Calculated properties

A suspended (111)-oriented film, 0.67 nm in thickness, of iridium (space group No. 225) (3 atomic layers, with 7.8 N atoms/nm² adsorbed in an ordered layer on the top face, 300 K, current along [10-1]) was studied in r²SCAN (remark: not checked against measurements; the adsorbed layer is unstable against desorbing as molecules), where its ballistic-limit G/W equals 11.3 G₀/nm, its G$_{ballistic}$/A equals 1.32 ×10¹⁵ S/m², its ballistic conductance per unit area relative to bulk equals 0.656, its conductivity ratio σ/σ$_{bulk}$ assuming equal, constant relaxation times equals 0.414 and its ballistic conductance ratio G/G$_{clean}$ (same crystallographic direction) equals 0.626.
Within r²SCAN, a suspended (110)-oriented film, 0.75 nm in thickness, of cobalt disilicide (space group No. 225) (4 atomic layers, with 5 Cl atoms/nm² adsorbed in an ordered layer on the top face, 300 K, current along [001]) (remark: not checked against measurements) is found to have a ballistic-limit G/W of 3.65 G₀/nm, a G$_{ballistic}$/A of 0.377 ×10¹⁵ S/m², a ballistic conductance per unit area relative to bulk of 0.475, a conductivity ratio σ/σ$_{bulk}$ assuming equal, constant relaxation times of 0.143 and a ballistic conductance ratio G/G$_{clean}$ (same crystallographic direction) of 0.571.